{"formula": "zinc-blende indium(III) antimonide", "sg": "F-43m", "case": "O_{i}", "xc": "DD-RSH-CAM", "remark": "a further charge may be stable; a lower state may be missing; this method missed its lab check", "sole stable charge state [e]": 0.00}